| compound | space group | system | functional | remark | surface energy [J m-2] |
|---|---|---|---|---|---|
| YbAg2Si2 | I4/mmm | (100) surface, 6.2 Å film | PET-OMat-S (machine-learned potential) | - | 1.21 |
| TcCoSr2O6 | No. 87 | (100) face, d_slab = 10.9 Å | DFT-PBEsol | not the ground state | 0.96 |